Computed values

Compound, Symmetry, Theory, Alloy formation enthalpy from the I4/mcm parent compounds NaAlSe2 and NaGaSe2 [meV per atom]
ordered NaAl0.5Ga0.5Se2, "I-42m, #121", TM, 0.844